Simulation summary

The silver interstitial (Agᵢ) in Cd₂Hg₂MgTe₅ (I4̄m2) was studied in r2SCAN+rVV10 (remark: may include the filling of a band), where its interstitial silver binding energy equals -1.39 eV. Within r2SCAN+rVV10, the silver interstitial (Agᵢ) in Cd₂Hg₂Te₅Zn (I4̄m2) (remark: may include the filling of a band) is found to have an interstitial silver binding energy of -1.37 eV. The silver interstitial (Agᵢ) in MgN₂Sn (Pna2₁) was studied in r2SCAN (remark: may include the filling of a band), where its interstitial silver binding energy equals -4.55 eV. Within r2SCAN+rVV10, interstitial Ag in Hg2CdTe2S (Cmc21) (remark: may include the filling of a band) is found to have an interstitial silver binding energy of -1.30 eV. Within r2SCAN, the silver interstitial (Agᵢ) in BMg₃N₃ (P6₃/mmc) (remark: may include the filling of a band) is found to have an interstitial silver binding energy of -4.50 eV. Within r2SCAN, the silver interstitial (Agᵢ) in Mg₄NaP₃ (R3̄m) is found to have an interstitial silver binding energy of -1.59 eV, a relaxation volume of one Ag interstitial of 11.0 Å³ and a change in total magnetization of the cell upon insertion of one Ag atom of 1 μ_B.